DFT results

Ni3Sc2Y, (110) film, thickness of about 9 Å, with substitution of the outermost Sc by Hf / HSE06 / vacuum work function: 3.39 eV
Au11PtSr (P-1), Cu-for-Au substitution (next to 11 Au, 1 Pt and 1 Sr), 1 of 22 replaced / HSE06 / density of states within about 0.4 eV of the Fermi energy: 0.232 states/eV per atom
Y6As5S (C2/m), neutral Y-site vacancy (site 2 of 2), 36-atom cell, chemical potentials of the pure elements / HSE06 (remark: doubtful: it includes the strain energy of another functional's geometry) / defect formation enthalpy ΔHf: 4.92 eV
Te2As2S (P-1), sheet, layer count 2 / mBEEF / E_vac − E_VBM: 5.54 eV
Rh8Ru (I4/mmm), (100) facet, 12.0 Å thick film / PBEsol / surface energy per unit area: 2.89 J/m²
InZr4N2 (Cmcm), neutral Zr-site vacancy (3-fold site), 28-atom cell, chemical potentials of the pure elements / PBEsol (remark: doubtful: it relaxed to a cell whose proportions differ from the given one's by over 8%) / defect formation enthalpy ΔHf: 2.45 eV
ZrRhGa (Amm2) / AM05 / calculated band gap: 0.00 eV
Mo10Ta (C2/m), (110) facet, 4.1 Å thick film / PBEsol+DMFT / largest screened d-shell local moment in the paramagnetic phase: 0.153 μ_B / largest instantaneous d-electron local moment: 1.795 μ_B / quasiparticle mass renormalization: 1.126